Calculated properties

Q: What does r2SCAN give for an O atom (bonded to 1 In, 1 Ga and 1 Zn; 3.27 Å from the defect) at an O vacancy (charge +2; the missing O was bonded to 1 In and 2 Ga; nearest metals In at 2.0 Å, Ga at 2.7 Å, Ga at 3.0 Å, Ga at 3.2 Å and Ga at 3.7 Å) in low-density non-crystalline InGaZnO$_{4}$ (mass density 4.75 g/cm³) (remark: such values missed their lab check; a learned potential made the glass; includes a lasting rearrangement of the glass)?
A: The ¹⁷O quadrupole coupling constant (C_Q) is 5.23 MHz and the EFG asymmetry parameter η is 0.65.